DFT results

| Formula | Space group | System | Method | CBM effective mass [m₀] |
|---|---|---|---|---|
| InB2N3 | P6_3/m, No. 176 | under 1 GPa | vdW-DF2 | 0.36 |